Simulation summary

- MoSi2 [I4/mmm], migration of the gold interstitial: r2SCAN Bader charge of Au in the lowest-energy configuration -2.55 e, local magnetic moment on Au in the most stable configuration 0.0 μ_B, relaxation volume Ω_rel of the lowest-energy state 29.2 Å^3, d_min(Au-Si) in the lowest-energy configuration 2.23 Å, d_min(Au-Mo) in the lowest-energy configuration 2.67 Å